Simulation summary

crystal  system  functional  N–Hf bond length at the defect [Å]
A-La<sub>2</sub>O<sub>3</sub>  Hf<sub>La</sub>–N<sub>O</sub> center, q = 0, 4-fold coordinated O site, C3v symmetry  RPBE at r2SCAN's lattice  1.976